Sc3GaO (space group C2/c) | MACE-MPA-0 (machine-learned potential) | bulk modulus B0 87 GPa
tetragonal perovskite strontium stannate, -2.4% [110] uniaxial strain | PBEsol (remark: doubtful) | directional harmonic mean hole mass ⟨1/mh*⟩⁻¹ 1.559 mₑ
Zn4S3Se (space group P3m1) | PBEsol | directional harmonic mean hole mass ⟨1/mh*⟩⁻¹ 0.375 mₑ
Sc4Pd3In (space group R-3m) | r2SCAN | elastic constant C33 171.5 GPa | elastic constant C44 34.69 GPa | Voigt-Reuss-Hill Poisson ratio ν_VRH 0.344 | polycrystalline longitudinal sound velocity 4.824 km s⁻¹ | speed of sound (shear waves, polycrystal) 2.350 km s⁻¹ | ΘD (elastic) 294.6 K
TaN (tantalum nitride) (space group P6_3/mmc), same cell size and shape as HfN | r2SCAN | average nearest-neighbor distance ⟨dNN⟩ 2.259 Å | ⟨dNN⟩ (Ta site, 6-fold coordination) 2.259 Å
Sc2FeCo3 (space group R-3m), -1.6% (0001) biaxial strain | HSE06 | average DOS within approximately ±0.2 eV of the Fermi level 0.337 states/eV per atom | spin polarisation in the vicinity of the Fermi level -32.94 % | maximum site-projected spin moment 2.833 Bohr magnetons
MoCu3RuNi3 (space group Aem2) | PBEsol | average DOS within approximately ±0.4 eV of the Fermi level 1.037 states/eV per atom | energy difference ΔE with respect to the Pmm2 ordered configuration -45.71 meV atom⁻¹
Ba3LaTa4Ir4 (space group I4mm) | PET-MAD-S 1.6 (machine-learned potential) | E_form -0.41 eV per atom